r2SCAN+rVV10 predicts that SiMeCl3 adsorbed on α-quartz SiO2(0001) with 9.7 geminal silanols per nm² (intact molecule, surface coverage 0.70 nm^-2) has a d<sub>min</sub>(Cl_ads···Si_surf), nonbonded of 3.76 Å, a maximum change in Si–Cl bond length upon adsorption of 0.011 Å, a maximum change in Si–C bond length upon adsorption of -0.002 Å and a maximum change in C–H bond length upon adsorption of -0.001 Å.
rev-vdW-DF2//r2SCAN+rVV10 gives the reaction O-AlMe2* + H2O → O-AlMe(OH)* + CH4 (co-reactant's ligand exchange; following O-H* + AlMe3 → O-AlMe2* + CH4; the grafted Al is bonded to one O and one OH of the surface) on OH-covered a-InGaZnO<sub>4</sub> with 6.9 OH nm⁻² (1.16 nm² surface cell) (remark: r2SCAN+rVV10 missed its lab check on barriers; one patch of a glass that a learned potential made; other bonds change too; the barrier may be largely the molecule's release from another site) an activation barrier from the adsorbed state of 0.84 eV, a saddle-point energy relative to the separated reactants of 0.06 eV and an energy barrier of the reverse surface reaction, from adsorbed products of 1.01 eV.